Simulation summary

* SrO (strontium oxide) (space group P63/mmc): vdW-DF-cx energy difference ΔE vs. the rock salt (B1) structure 126.5 meV atom⁻¹
* BaO (space group P63/mmc), started as wurtzite: PBEsol+D3(BJ) energy difference ΔE vs. the rock salt (B1) structure 92.81 meV atom⁻¹